* Li-Mg-Pd compound LiMgPd (#65): r2SCAN meta-GGA density 4.81 g/cm³, energy above competing phases 9 meV/atom, cohesive energy 2.94 eV/atom, states at Fermi level 0.30 per eV per atom
* PbFCl-type LaSF: r2SCAN+rVV10 density 5.57 g/cm³, energy above competing phases -49 meV/atom, cohesive energy 6.23 eV/atom [experimental value: density 5.54 g/cm³ (tetragonal PbFCl type, 298 K, directly measured, not X-ray)]
* ZnNa2GeO4 (#7): r2SCAN meta-GGA density 3.89 g/cm³, energy above competing phases -20 meV/atom, cohesive energy 4.25 eV/atom
* SnBr2F2 (#123): rev-vdW-DF2 density 3.48 g/cm³, energy above competing phases 21 meV/atom
* potassium iridium phosphide (KIrP) (#129): r2SCAN+rVV10 density 5.44 g/cm³, cohesive energy 4.62 eV/atom, states at Fermi level 0.468 per eV per atom
* PrFeSi (P4/nmm): GGA-PBEsol density 6.64 g/cm³, states at Fermi level 0.90 per eV per atom
* cesium lithium molybdenum oxide (CsLiMoO4) (#82): r2SCAN meta-GGA density 3.48 g/cm³, energy above competing phases -22 meV/atom, cohesive energy 5.08 eV/atom
* iridium gallium silicide (Ir4Ga3Si) (#229): r2SCAN meta-GGA density 15.24 g/cm³, energy above competing phases 164 meV/atom, cohesive energy 5.56 eV/atom, states at Fermi level 0.60 per eV per atom
* L12 Ir3Pa: r2SCAN meta-GGA density 20.00 g/cm³, energy above competing phases -222 meV/atom, cohesive energy 7.83 eV/atom, states at Fermi level 0.42 per eV per atom
* NbLaO2F4 (#176): r2SCAN+rVV10 density 4.94 g/cm³, cohesive energy 6.31 eV/atom
* actinium copper selenide (AcCuSe2) (#14): r2SCAN meta-GGA density 7.41 g/cm³, energy above competing phases 16 meV/atom, cohesive energy 4.66 eV/atom
* Pa-Al compound Pa3Al (#139): r2SCAN+rVV10 density 13.33 g/cm³, cohesive energy 6.20 eV/atom, states at Fermi level 1.56 per eV per atom
* BaBe2Se3 (Cmcm): r2SCAN+rVV10 density 4.81 g/cm³, energy above competing phases 37 meV/atom, cohesive energy 4.41 eV/atom
* Hf5Sn3H8 (P4/mmm): r2SCAN meta-GGA density 10.06 g/cm³, energy above competing phases 35 meV/atom, cohesive energy 4.18 eV/atom, states at Fermi level 0.20 per eV per atom
* GdMg2 (P63/mmc): r2SCAN meta-GGA density 4.28 g/cm³, energy above competing phases -13 meV/atom, cohesive energy 2.59 eV/atom, states at Fermi level 0.93 per eV per atom
* KLuSnO4 (Pnma): r2SCAN meta-GGA density 6.83 g/cm³, energy above competing phases 13 meV/atom, cohesive energy 5.39 eV/atom
* lithium barium scandium silicide (LiBa2ScSi2) (#115): r2SCAN+rVV10 density 3.81 g/cm³, energy above competing phases -5 meV/atom, cohesive energy 3.86 eV/atom, states at Fermi level 0.04 per eV per atom
* V-Rh compound VRh (#65): r2SCAN meta-GGA density 9.51 g/cm³, energy above competing phases -43 meV/atom, cohesive energy 5.50 eV/atom, states at Fermi level 0.46 per eV per atom
* ThRhSn (P-62m): r2SCAN meta-GGA density 11.11 g/cm³, energy above competing phases -112 meV/atom, cohesive energy 5.83 eV/atom, states at Fermi level 0.23 per eV per atom
* nickel iridium gallium germanide (NiIrGaGe) (#146): r2SCAN meta-GGA density 12.01 g/cm³, energy above competing phases 60 meV/atom, cohesive energy 4.95 eV/atom, states at Fermi level 0.17 per eV per atom
* MoAlB (Cmcm): GGA-PBE density 6.02 g/cm³, energy above competing phases 393 meV/atom, cohesive energy 5.39 eV/atom, states at Fermi level 0.29 per eV per atom [experimental value: density 6.373 g/cm³]
* Cs2CeB6O12 (R-3): r2SCAN+rVV10 density 3.76 g/cm³, energy above competing phases 40 meV/atom, cohesive energy 6.46 eV/atom
* TaO5As (#62): r2SCAN meta-GGA density 5.05 g/cm³, cohesive energy 5.79 eV/atom
* AcIrSi (I41md): r2SCAN meta-GGA density 10.68 g/cm³, cohesive energy 6.04 eV/atom, states at Fermi level 0.461 per eV per atom
* barium calcium aluminum germanide (Ba2CaAl2Ge2) (#71): GGA-PBE density 4.08 g/cm³, energy above competing phases 30 meV/atom, cohesive energy 3.33 eV/atom, states at Fermi level 0.34 per eV per atom
* lanthanum rhodium copper arsenide (La2RhCuAs2) (#187): GGA-PBEsol density 7.77 g/cm³, states at Fermi level 0.52 per eV per atom
* FeB-type LaSi (Pnma): r2SCAN meta-GGA density 5.35 g/cm³, cohesive energy 5.10 eV/atom [experimental value: density 5.43 g/cm³ (X-ray)]
* beta-MgMoO4 (C2/m): r2SCAN meta-GGA density 3.81 g/cm³, energy above competing phases -46 meV/atom, cohesive energy 5.61 eV/atom
* Mo8B4H (P-42m): r2SCAN meta-GGA density 9.09 g/cm³, cohesive energy 5.81 eV/atom, states at Fermi level 0.608 per eV per atom
* Zr-Al-Sn compound ZrAlSn (#129): r2SCAN meta-GGA density 6.20 g/cm³, cohesive energy 4.49 eV/atom, states at Fermi level 0.56 per eV per atom
* lutetium indium sulfide (Lu3InS6) (#146): r2SCAN meta-GGA density 5.91 g/cm³, energy above competing phases 36 meV/atom, cohesive energy 5.21 eV/atom
* Na2Si2O5 (P21/c): r2SCAN meta-GGA density 2.59 g/cm³, energy above competing phases -11 meV/atom, cohesive energy 5.58 eV/atom [experimental value: density 2.6 g/cm³ (monoclinic)]